Computed values

compound & space group & method & result \\
\hline
Pd3Ag2AuO6 & P2/m & HSE06 hybrid DFT & DOS near EF (about ±0.4 eV) 0.239 states/eV per atom; maximum phonon frequency at Γ (simulation cell) 634.3 cm-1; enthalpy of mixing ΔH_mix from the Pmmm end members PdAgO₂ and PdAuO₂ -57.55 meV atom⁻¹ \\
Pd4SiGe & Imma & r2SCAN meta-GGA & DOS near EF (about ±0.4 eV) 0.184 states/eV per atom; maximum phonon frequency at Γ (simulation cell) 402.4 cm-1; enthalpy of mixing ΔH_mix from the P4/nmm end members Pd₂Si and Pd₂Ge 4.593 meV atom⁻¹ \\
Sc-Li-Mg compound Sc₈LiMg₃ & Cm & DFT (PBEsol) & DOS near EF (about ±0.4 eV) 1.297 states/eV per atom; maximum phonon frequency at Γ (simulation cell) 315.6 cm-1; enthalpy of mixing ΔH_mix from the Cmcm end members Sc₂Mg and Sc₂Li 3.197 meV atom⁻¹ \\
Hf-Zr-Al compound Hf₃Zr₅Al₄ & Cm & HISS & DOS near EF (about ±0.4 eV) 0.366 states/eV per atom; enthalpy of mixing ΔH_mix from the P6̄2m end members Zr₂Al and Hf₂Al -0.108 meV atom⁻¹ \\